DFT results

| formula | space group | theory | calculated least direct gap [eV] |
|---|---|---|---|
| tetragonal O4 Re1 Si1 | I4_1md | hybrid DFT (HSE06) | 1.86 |